Compound, Method, Remark, Formation enthalpy of the neutral defect relative to α-Mn [eV]
isolated manganese adatom on an unsupported 2H-MoS2 monolayer, rev-vdW-DF2, its spin or shape changed in this method; not checked against measurements, 3.02